We ran HSE06-D3(BJ)//r2SCAN+rVV10 on the etch step (*N)3SiF + HF(g) → (*N)2SiF2 + *NH (HF breaking the Si-N back bond) on β-Si3N4(10-10) with NH2 and NH coverages of 4.5 and 4.5 nm⁻² (cell area 1.32 nm²) (remark: r2SCAN+rVV10 missed its lab check on barriers; a higher saddle may lie on the way) and found that its activation barrier (from the adsorbed state) is 1.98 eV, its transition-state energy (relative to the separated reactants) is 1.08 eV and its reverse barrier is 1.37 eV. We ran harmonic transition-state theory on optB88-vdW//rev-vdW-DF2 on the reaction Ir(C2H4)2(Cp)* → Ir(C2H4)2* + (Cp)* on Ir(211) precovered with 1.6 (Cp) per nm² (supercell area of 1.82 nm²) (remark: the same calculation in rev-vdW-DF2 missed its lab check on clean surfaces' barriers; the barrier may be too high, as the path starts above the reactants' lowest state; the saddle has no imaginary mode on a rigid slab; may be too fast, as any rise to the separated fragments isn't counted) and found that its log10 of the reaction probability per collision from the gas (300 °C, if the layer doesn't block it) is 0.0. When manganese at the coherent heterophase boundary joining the (111) plane of iridium to the (0001) plane of ruthenium (one impurity atom per 0.77 nm², near-coincidence match of 1:1 surface cells, in-plane rotation 0°, misfit accommodated by straining the ruthenium 0.5% and 0.5%) is calculated with PBEsol (remark: the same calculation in r2SCAN missed its lab check; an idealized interface, with no sites tried inside the Ru; the conductor would break within itself first), the Rice-Wang change in the work of separation per solute atom (negative if embrittling) (solute on the Ir fracture surface) is -0.29 eV. When the reaction H2O* → OH* + H* on Mo(110) with 1.1 toluene per nm² preadsorbed (supercell area of 1.75 nm²) is calculated with harmonic transition-state theory on rev-vdW-DF2 (remark: this method missed its lab check on clean surfaces' barriers), the log10 of the forward rate constant in s⁻¹ (200 °C) is 9.8, the log10 of the forward rate constant in s⁻¹ (300 °C) is 10.2, the log10 of the forward rate constant in s⁻¹ (400 °C) is 10.5 and the log10 of the backward rate constant in s⁻¹ (300 °C, per site at unit coverages) is -2.1. We ran PBEsol on r2SCAN+rVV10 geometries on a free-standing (011) film of 8 cation layers cut from polar orthorhombic (Pca21) HfO2 (polar axis c, with 1 × (NH2⁻ added on the positive face and H⁺ added on the negative face) per 37 Å² cell) (remark: not checked against measurements; the bare film is only metastable) and found that its energy change from the bare film (per pair of charges put on the faces, taking up NH3, negative if favorable) is -2.191 eV. When the reaction Al(OiPr)* + 2 F* → Al vacancy + AlF2(OiPr)(g) at a top Al atom (originally bonded to 6 F) on six-coordinate site of α-AlF3(01-12) (1.92 nm² supercell) is calculated with r2SCAN+rVV10 (remark: not checked against measurements), the desorption energy of the etch product is 6.32 eV. When Y/Ta co-substituted Pca2₁ Hf0.5Zr0.5O2 (Y on 6.25% of cation sites, Ta on 6.25% of cation sites) ((001)-oriented film at 0% biaxial strain, single Hf14Zr14Y2Ta2O64 special quasirandom structure, lowest unconstrained polarization-switching path found for 32 formula units) is calculated with r2SCAN (remark: not checked against measurements), the switching barrier is 37.3 meV per formula unit. When Si-terminated HfSi(210) (lattice constants b < c < a) with adsorbed SiF2 is calculated with detailed balance with unit sticking on optB88-vdW//rev-vdW-DF2 (remark: the same calculation in rev-vdW-DF2 missed its lab check on binding energies), the log10 of the desorption rate constant in s⁻¹ (200 °C) is -2.1, the log10 of the desorption rate constant in s⁻¹ (300 °C) is 1.2 and the log10 of the desorption rate constant in s⁻¹ (400 °C) is 3.4. We ran HSE06 on substitutional calcium on the barium site (Ca_Ba) in tetragonal BTO [P4mm, tetragonal] (remark: the perfect host is probably unstable at 0 K; the carriers may be the host's own; a charge may not be stable) and found that its highest stable charge is 2 e. When a kink in the [1-11]-directed step bounding the (110) terrace of NiAl (nickel monoaluminide) [Pm-3m, cubic] (no reconstruction, vicinal (6 5 -2) cell with kinks every 8.3 Å along the step and 7.7 Å terraces, kink holding 0.5 more Al atoms than bulk plus terraces, Al with coordination number 12 at a 2.98 Å cutoff) is calculated with PBEsol, the outward displacement from the bulk site (normal to the vicinal surface) is 0.15 Å and the mean change in its bond lengths from the bulk is 0.8 %. We ran r2SCAN+rVV10 on r2SCAN geometries on an interstitial Y atom in organosilicate glass (SiCOH) with a single methyl group per Si (net charge +1, Fermi energy at midgap, cell average over ground-state sites) (remark: not checked against measurements; the glass is a bond-switching model) and found that its solution energy (against bulk Y) is -0.91 eV and its solution energy (against a free Y atom) is -5.24 eV. When the yttrium–carbon complex (Y_Al–C_O) in alpha-aluminum oxide (charge -1, spin 1/2, about C1 symmetry, nucleus: C with 3 Al at 1.89 to 1.96 Å and 1 Y at 2.20 Å, part of the defect and with the most spin) is calculated with PBEsol on HSE06 geometries, the isotropic ¹³C hyperfine coupling a is 42.2 MHz, the axial ¹³C hyperfine coupling b (A∥ = a + 2b) is 62.8 MHz and the net spin on the atom (in its Voronoi cell) is 0.720 electrons. When an O atom (bonded to 1 In, 2 Ga and 1 Zn; 3.98 Å from the defect) at an O vacancy (charge +2; the missing O was bonded to 4 In; nearest metals In at 2.0 Å, In at 2.3 Å, In at 2.3 Å, In at 2.4 Å and Ga at 3.8 Å) in amorphous In-Ga-Zn oxide (In:Ga:Zn = 2:3:1) is calculated with r2SCAN (remark: such values missed their lab check; a learned potential made the glass; includes a lasting rearrangement of the glass), the quadrupole coupling C_Q of ¹⁷O is 3.24 MHz and the field-gradient asymmetry η is 0.64. When an O atom (bonded to 2 In and 1 Ga; 2.58 Å from the defect) at an O vacancy (charge 0; the missing O was bonded to 3 Ga; nearest metals Ga at 1.5 Å, Ga at 1.8 Å, Ga at 2.4 Å, Ga at 2.9 Å and In at 3.6 Å) in amorphous In-Ga-O with In:Ga = 1:5 is calculated with r2SCAN (remark: such values missed their lab check; a learned potential made the glass), the quadrupole coupling C_Q of ¹⁷O is 4.10 MHz and the field-gradient asymmetry η is 0.78. We ran PBEsol on r2SCAN geometries on substitutional yttrium on the titanium site (Y_Ti) in TiB2 (titanium diboride) [P6/mmm, hexagonal] (element-rich limits at μi = μi(pure element) or where a vacancy formation energy reaches zero, other compounds neglected) (remark: not checked against measurements; may not be converged with the cell's size) and found that its solution energy (Ti-rich, Y from bulk Y) is 2.84 eV and its solution energy (B-rich, Y from bulk Y) is -0.55 eV. When tetragonal (P42/nmc) Hf0.5Zr0.5O2 with Zn on 6.25% of the cation sites and W on 6.25% of the cation sites (stress-free, one quasi-random Hf14Zr14Zn2W2O64 cell) is calculated with r2SCAN+rVV10 (remark: this method missed its lab check), the energy relative to the polar Pca21 phase is 26.1 meV per formula unit. When an F atom (in F4W; bonded to W; accepting an H bond from O; one of 3 alike) of the adsorbed product of the step O-H* + O-WF5* → (O)2WF4* + HF (earlier: WF6 binds at O-H and loses F as HF) on InGaZnO4 (amorphous, 6.9 surface OH per nm²) (adsorption density 0.86 nm⁻²) is calculated with r2SCAN+rVV10 (remark: one small patch, and a learned potential made the glass; the surface is metastable, as it has a lower form; the product may have lower forms), the bond length F-W is 1.92 Å, the hydrogen-bond length from H to its acceptor (accepted from O) is 1.77 Å and the height above the adsorbate-free surface's top heavy atom is 0.5 Å. When the reaction Ti(CH3)2Cp2* → Ti(cyclo[CCHCHCHCH])(CH3)2(Cp)* + H* on Si-terminated C54-TiSi2(111) precovered with 5.5 I per nm² (supercell area of 1.82 nm²) is calculated with rev-vdW-DF2 (remark: this method missed its lab check on clean surfaces' barriers; the surface itself rearranges; the layer rearranges into a higher form than its reference, and a lower one may exist; the clean surface was searched harder than the layer), the energy of the transition state less that on the clean surface, both relative to the gas is 0.52 eV. We ran PBEsol ΔSCF on r2SCAN+rVV10 geometries on a C atom (in C4H12N2Ti; bonded to 3 H and N; one of 4 alike) of the adsorbed product of the step Ti(NMe2)3* → Ti(NMe2)2* + NMe2* (earlier: Ti(NMe2)4 dissociates at its bond to NMe2) on uncovered (110) face of tungsten (adsorption density 0.88 nm⁻²) (remark: its lab check passed, but had no case like this; the product may have lower forms) and found that its core-level C 1s binding energy (from the Fermi level, calibrated to one measured line) is 285.43 eV. We ran r2SCAN on the oxygen–nitrogen complex (O_N–N_B) in hexagonal boron nitride (at the measured lattice, charge -1, Cs symmetry, atom: the defect's N, with 2 N as neighbours) and found that its bond angle N-N-N is 110 degrees. We ran r2SCAN on HSE06 geometries on Al on Y's site in cubic Y2O3 [Ia-3] (charge +2, spin 1, on the Y site with 6 O at a mean 2.28 Å, about C2 symmetry, nucleus: O with 1 Al at 1.85 Å and 3 Y at 2.43 to 2.66 Å, 2.81 Å from the atom with the most spin, mean of 2 alike) (remark: in a test radical the isotropic part was over 25% off the all-electron value) and found that its isotropic ¹⁷O hyperfine coupling a is -8.62 MHz and its axial ¹⁷O hyperfine coupling b (A∥ = a + 2b) is -6.30 MHz. We ran RPBE//r2SCAN+rVV10 on the reaction In* + 3 F* + Hdmae(g) → In vacancy + InF2(dmae)(g) + HF(g) (dmae = 2-dimethylaminoethoxide) at a top In atom (originally bonded to 6 F) on (01-12) InF3 surface (1.17 nm² supercell) (remark: r2SCAN+rVV10 missed its lab check on which materials etch) and found that its overall reaction energy per atom removed is 2.84 eV. When an O atom (bonded to 3 In and 1 Ga at 2.00 to 2.32 Å) in amorphous In-Ga-O with In:Ga = 1:2 (quenched, defect-free, sample ID 7) is calculated with r2SCAN (remark: such values missed their lab check; a learned potential made the glass; the sign means little, as η is near 1), the quadrupole coupling C_Q of ¹⁷O is -1.91 MHz and the field-gradient asymmetry η is 0.99. When Mg adatom at a close-packed Au(100) step is calculated with PBEsol (remark: the same calculation in r2SCAN+rVV10 missed its lab check on barriers), the hopping barrier on the upper terrace is 0.688 eV, the hopping barrier along the step's foot is 0.443 eV, the barrier for descending the step by a hop, from its upper edge is 0.899 eV, the Ehrlich-Schwoebel barrier by a hop (descent saddle less terrace saddle) is 0.285 eV, the barrier for descending the step by exchange, from its upper edge is 0.393 eV and the Ehrlich-Schwoebel barrier by exchange (descent saddle less terrace saddle) is -0.221 eV.